Computed values

According to DFT-PBEsol, a (0 1 0)-oriented monoclinic NiCu5 surface (C2/m) (11.3 Å film) has a mean distance to the closest neighbouring atom of 2.464 angstrom, a distance between the top and bottom atomic planes of the slab of 9.913 angstrom and a smallest interatomic separation of 2.437 angstrom.